First-principles data

| Crystal | Space group | Case | Method | Remark | Result |
|---|---|---|---|---|---|
| 4H-carborundum | No. 186 | C–As complex (C_i–As_Si), 4H polytype, charge 0, spin 1/2, on the hexagonal site of Si, about Cs symmetry, nucleus: C with 1 C at 1.40 Å and 3 Si at 1.83 to 1.88 Å, 1.4 Å from the atom with the most spin | r2SCAN on HSE06 geometries | in a test radical the isotropic part was over 25% off the all-electron value | carbon-13 contact hyperfine coupling 4.45 MHz; dipolar part of the ¹³C hyperfine interaction, (A∥ − A_iso)/2 12.6 MHz |
| diamond (carbon) | - | H–C complex (H_i–C_i), charge 0, spin 1/2, about Cs symmetry, nucleus: C with 4 C at 1.50 to 1.56 Å, 2.21 Å from the atom with the most spin, mean of 2 alike | DD-PBE0 on HSE06 geometries | - | carbon-13 contact hyperfine coupling 39.4 MHz; dipolar part of the ¹³C hyperfine interaction, (A∥ − A_iso)/2 3.60 MHz; Voronoi spin population of the atom 0.031 electrons |